r²SCAN gives Be1 Ca2 Ge2 O7 [P-421m] a number of 4s electrons per germanium atom in filled states of 0.6, a centroid of the occupied Ge 4s PDOS (E_VBM = 0) of -6.55 eV, a number of 4p electrons per germanium atom in filled states of 1.0, a centroid of the occupied Ge 4p PDOS (E_VBM = 0) of -3.63 eV, a number of 2p electrons per oxygen atom in filled states of 5.1 and a centroid of the occupied O 2p PDOS (E_VBM = 0) of -1.96 eV.
r²SCAN+rVV10 predicts that I2 Mg1 [R-3m] has a number of 5p electrons per iodine atom in filled states of 5.6 and a centroid of the occupied I 5p PDOS (E_VBM = 0) of -1.52 eV.
r²SCAN+rVV10 gives Cl1 Cs1 Cu2 I2 [P21/m] a number of 5p electrons per cesium atom in filled states of 6.0, a centroid of the occupied Cs 5p PDOS (E_VBM = 0) of -8.45 eV, a number of 3d electrons per copper atom in filled states of 9.9, a centroid of the occupied Cu 3d PDOS (E_VBM = 0) of -1.44 eV, a number of 5p electrons per iodine atom in filled states of 5.5 and a centroid of the occupied I 5p PDOS (E_VBM = 0) of -3.08 eV.
r²SCAN+U+rVV10 predicts that CsAg4Mn3Cl12 [R32] has a number of 3p electrons per chlorine atom in filled states of 5.6 and a DOS-weighted average of E − EF over occupied Cl 3p states of -2.70 eV.
r²SCAN gives chalcopyrite-type BeSiP2 a number of 3p electrons per silicon atom in filled states of 2.4, a number of 3p electrons per phosphorus atom in filled states of 3.7 and a centroid of the occupied P 3p PDOS (E_VBM = 0) of -3.24 eV.
r²SCAN+rVV10 gives Al1 Au2 Te3 [Cc] a number of 5d electrons per gold atom in filled states of 9.7, a DOS-weighted average of E − EF over occupied Au 5d states of -4.07 eV, a number of 3p electrons per aluminum atom in filled states of 1.8, a number of 5s electrons per tellurium atom in filled states of 1.7, a DOS-weighted average of E − EF over occupied Te 5s states of -11.75 eV and a number of 5p electrons per tellurium atom in filled states of 4.4.
r²SCAN gives Al2 Au3 Hf2 Ni1 [P3m1] a number of 3p electrons per aluminum atom in filled states of 2.6 and a DOS-weighted average of E − EF over occupied Al 3p states of -3.73 eV.
r²SCAN predicts that Ge6 Y4 Zn5 [Cmc21] has a number of 4p electrons per germanium atom in filled states of 3.5 and a DOS-weighted average of E − EF over occupied Ge 4p states of -3.07 eV.
r²SCAN gives Cu1 In5 Sc1 [P4/mmm] a number of 3d electrons per scandium atom in filled states of 2.0, a DOS-weighted average of E − EF over occupied Sc 3d states of -1.92 eV, a number of 3d electrons per copper atom in filled states of 9.7, a DOS-weighted average of E − EF over occupied Cu 3d states of -3.72 eV, a number of 5s electrons per indium atom in filled states of 1.1 and a DOS-weighted average of E − EF over occupied In 5s states of -5.80 eV.
r²SCAN gives Cu3 Ga3 Ti2 [Pmmm] a number of 4p electrons per gallium atom in filled states of 2.5 and a DOS-weighted average of E − EF over occupied Ga 4p states of -3.35 eV.
r²SCAN gives Y2Au3InAl4 [P-4m2] a number of 4d electrons per yttrium atom in filled states of 2.1, a DOS-weighted average of E − EF over occupied Y 4d states of -2.21 eV, a number of 5d electrons per gold atom in filled states of 9.5, a DOS-weighted average of E − EF over occupied Au 5d states of -5.71 eV, a number of 5s electrons per indium atom in filled states of 1.0 and a DOS-weighted average of E − EF over occupied In 5s states of -6.77 eV.
r²SCAN+rVV10 gives C6H8CdN6O6 [P21/c] a number of 2p electrons per nitrogen atom in filled states of 3.6, a centroid of the occupied N 2p PDOS (E_VBM = 0) of -4.12 eV, a number of 1s electrons per hydrogen atom in filled states of 0.5 and a centroid of the occupied H 1s PDOS (E_VBM = 0) of -6.88 eV.
r²SCAN predicts that N2 P1 Ti4 Zn1 [P-6m2] has a number of 3d electrons per titanium atom in filled states of 2.8, a DOS-weighted average of E − EF over occupied Ti 3d states of -2.61 eV, a number of 3d electrons per zinc atom in filled states of 9.9, a DOS-weighted average of E − EF over occupied Zn 3d states of -6.83 eV, a number of 3p electrons per phosphorus atom in filled states of 3.7 and a DOS-weighted average of E − EF over occupied P 3p states of -3.78 eV.
r²SCAN gives La2ZnHfO6 [R-3] a number of 5d electrons per hafnium atom in filled states of 1.7, a centroid of the occupied Hf 5d PDOS (E_VBM = 0) of -3.11 eV, a number of 2p electrons per oxygen atom in filled states of 4.9 and a centroid of the occupied O 2p PDOS (E_VBM = 0) of -2.17 eV.
r²SCAN gives Al2 Mo3 Si4 [C2] a number of 4d electrons per molybdenum atom in filled states of 5.6, a DOS-weighted average of E − EF over occupied Mo 4d states of -2.54 eV, a number of 3p electrons per aluminum atom in filled states of 2.1, a DOS-weighted average of E − EF over occupied Al 3p states of -4.31 eV, a number of 3p electrons per silicon atom in filled states of 2.7 and a DOS-weighted average of E − EF over occupied Si 3p states of -4.17 eV.
r²SCAN+U predicts that Fe3 O24 P6 Ti1 [R3] has a number of 3d electrons per iron atom in filled states of 5.6, a DOS-weighted average of E − EF over occupied Fe 3d states of -5.54 eV, a number of 3d electrons per titanium atom in filled states of 1.9, a DOS-weighted average of E − EF over occupied Ti 3d states of -4.00 eV, a number of 3p electrons per phosphorus atom in filled states of 1.0 and a DOS-weighted average of E − EF over occupied P 3p states of -4.94 eV.